{"compound": "Ti3RhC2", "space_group": "No. 194", "method": "r²SCAN", "Re εr at 633 nm wavelength": -1.2, "imaginary permittivity ε″ at 633 nm": 24}
{"compound": "Y2ZnAl3", "space_group": "No. 194", "method": "r²SCAN", "Re εr at 633 nm wavelength": 0.76, "imaginary permittivity ε″ at 633 nm": 22}
{"compound": "YScIn2", "space_group": "No. 225", "method": "r²SCAN", "Re εr at 633 nm wavelength": -1.4, "imaginary permittivity ε″ at 633 nm": 24}
{"compound": "PrCr2Si2C", "space_group": "No. 123", "method": "r²SCAN", "Re εr at 633 nm wavelength": 7.1, "imaginary permittivity ε″ at 633 nm": 16}